With DFT-PBEsol, we obtain for the band of the O-H stretch of weakly hydrogen-bonded OH bonded to Si (one mode per cell) at the reacting site before the step O-HfCl3* + H → O-HfCl2* + HCl (earlier: HfCl4 binds at O-H and loses Cl as HCl) on hydroxylated α-cristobalite SiO2(101) (single silanols, 4.9 OH/nm²) (slab model with a cell area of 1.6 nm²) (remark: not checked against measurements; rough, from few k-points) an IIR per cell (in-plane, x + y) of 220 km/mol.
Calculations on an intermediate (IM) formed from RhCl(CO)2 and GeH2 en route to the insertion product Rh(GeH2Cl)(CO)2 in the gas phase (2S+1 = 1, bonds present: old and new, off-path structure) with ωB97M-V//ωB97X-D3(BJ) (remark: not checked against measurements) yield a relative enthalpy ΔH at 298 K (isolated reactants taken as zero) of -214.6 kJ/mol.
With RPBE, we obtain for N diffusing along the (10-13)[1-210] STGB of hcp Ru (remark: the same calculation in r2SCAN missed its lab check) a N interstitial migration barrier along [1-210] of 1.24 eV and a N interstitial migration barrier along [30-3-2] of 2.04 eV.
Calculations on a substitutional scandium impurity at the aluminum site neighboring a substitutional silicon impurity at the aluminum site in aluminum nitride (AlN) (ground-state configuration in each charge state) with DD-r2SCAN (remark: not checked against measurements) yield a charge-state +1 relaxation volume, Fermi level pinned to the valence band edge of 3.5 Å^3, a relaxation volume for q = +1, EF at the CBM of 10.5 Å^3, a sensitivity of the defect formation energy to biaxial tensile strain in the (001) plane, charge state +1, electron chemical potential at the VBM of -22 meV/%, a strain derivative of the defect formation energy for uniaxial stress along [100] (tensile strain positive), charge state +1, EF at the VBM, minimum over defect orientations of -25 meV/% and an upper limit over orientations of the formation energy vs. tensile strain slope, uniaxial stress along [100], charge +1, Fermi energy at the valence band edge of 2 meV/%.